Ga2AlNP2 (space group No. 119), -3.6% biaxial strain in the (001) plane by DFT (LDA) => calculated bandgap energy 0.35 eV